Simulation summary

hydroxylated wurtzite ZnO(0001) surface with 5.6 OH per nm² in bridge sites, surface Zn atom (bonded to 4 O; 1.3 Å below the adsorbate-free surface's top heavy atom; one of 2 alike) beside reacted HCl (split into Cl (on Zn) and H (on O)), coverage 0.92 per nm² by r²SCAN ΔSCF on r²SCAN+rVV10 geometries (remark: its lab check passed, but had no case like this; the slab has an unscreened polarization field; the slab's own field lowers the top's lines by roughly 0.2 eV against the substrate's; other products may be lower) → Zn 2p3/2 binding energy shift relative to the substrate peak 0.50 eV, ΔBE_initial(Zn 2p3/2) vs. substrate peak 0.31 eV